Computed values

AlB2-type TiB2 (P6/mmm), substitutional N on the B site, 1/16 substitution | TM | electronic density of states near the Fermi level (within about 0.4 eV) 0.252 states/eV per atom
trigonal MoCrC (P3m1), neutral interstitial Cr, supercell size: 27 atoms | hybrid DFT (HSE06) | electronic density of states near the Fermi level (within about 0.4 eV) 0.519 states/eV per atom